Calculated properties

Task: estimate the HSE06 result for Sc2H3P3O9 (P63/m, #176).
Answer: calculated electronic band gap 6.77 eV

Q: What does r2SCAN give for Ba4ScWReO12 (R3m)?
A: The ⟨q_Bader⟩(Ba) is 1.62 e, the ⟨q_Bader⟩(Sc) is 2.09 e, the ⟨q_Bader⟩(W) is 3.09 e, the ⟨q_Bader⟩(Re) is 3.08 e and the ⟨q_Bader⟩(O) is -1.23 e.

Q: What does r²SCAN+rVV10 give for Cs5H3At2 (C2/m, #12)?
A: The formation energy per atom is -0.79 eV atom⁻¹.

Task: estimate the r2SCAN result for CuMgLaGe2 (I-4m2, #119).
Answer: electron occupation of the 5d subshell per lanthanum atom 2.2, occupied La 5d band centre relative to E_F -2.80 eV, electron occupation of the 4f subshell per lanthanum atom 0.2, occupied La 4f band centre relative to E_F -1.77 eV, electron occupation of the 3d subshell per copper atom 9.7 and occupied Cu 3d band centre relative to E_F -3.41 eV

Task: estimate the r²SCAN+U result for UCaRbI6 (P-31c, #163).
Answer: onset of opposite-spin states below the top of the valence band 1.55 eV and fully spin-polarised energy range at the bottom of the conduction band 0.52 eV

Q: What does GW (G₀W₀@r²SCAN) give for brownmillerite Sr2In2O5 (Ima2)?
A: The calculated E_g (direct) is 2.84 eV, the VBM quasiparticle weight Z is 0.77, the Z_CBM is 0.83, the bandgap calculated with spin–orbit coupling (SOC) is 2.84 eV and the calculated SOC-corrected minimum direct gap is 2.84 eV.

Q: What does r2SCAN give for LuB12H12 (C2/c)?
A: The electric field gradient V_zz at Lu is -13.6 ×10²¹ V/m², the asymmetry parameter of the electric field gradient at Lu is 0.96, the magnitude of e²qQ/h at the Lu site is 1150 MHz and the highest NQR transition frequency for Lu is 222 MHz.

Task: estimate the r2SCAN result for GaCu6Mn (P-6m2, #187).
Answer: magnitude of e²qQ/h at the Ga site 1.20 MHz and highest NQR transition frequency for Ga 0.604 MHz

Task: estimate the r²SCAN+rVV10 result for CsGdZnS3 (Cmcm).
Answer: energy above the convex hull 0.0 meV/atom, E_coh per atom 4.43 eV atom⁻¹ and ρ 4.61 g/cm³

Q: What does r2SCAN give for PtIrCo (I4mm, #107)?
A: The interband ε_2 at 0.5 eV is 166, the interband ε_2 at 0.75 eV is 101, the interband ε_2 at 1 eV is 73, the interband ε_2 at 1.25 eV is 56, the interband ε_2 at 1.5 eV is 44 and the interband ε_2 at 2 eV is 30.

Q: What does r2SCAN give for W2CuAl5 (P4/mmm)?
A: The mean W Bader volume is 30.9 Å3, the mean Cu Bader volume is 13.7 Å3 and the mean Al Bader volume is 8.1 Å3.

Task: estimate the r²SCAN+rVV10 result for Cs2LiCrS4 (Fddd).
Answer: ⟨q_Bader⟩(Cs) 0.83 e, ⟨q_Bader⟩(Li) 0.87 e, ⟨q_Bader⟩(Cr) 1.36 e and ⟨q_Bader⟩(S) -0.97 e

Q: What does r2SCAN give for Nb2Co2AlBi (I-42d)?
A: The V/N is 17.1 Å³/atom.

Task: estimate the r2SCAN result for La3Co2Si2N3 (I4/mmm).
Answer: CIELAB lightness L* 65, CIELAB a* (+ red, − green) 1, CIELAB yellow-blue coordinate b* 4 and C* (CIELAB color) 4

Q: What does r2SCAN give for UPtRb2O6 (Fm-3m, #225)?
A: The V/N is 14.0 Å³/atom.

Q: What does r2SCAN give for BiPd2Te (Pbcm, #57)?
A: The electron occupation of the 4d subshell per palladium atom is 9.3, the occupied Pd 4d band centre relative to E_F is -3.09 eV, the electron occupation of the 6s subshell per bismuth atom is 1.8, the occupied Bi 6s band centre relative to E_F is -11.01 eV, the electron occupation of the 6p subshell per bismuth atom is 3.1 and the occupied Bi 6p band centre relative to E_F is -3.27 eV.